Calculated properties

Zr2AgGa (Pmm2) by GGA-PBEsol → E_f -0.3 eV/atom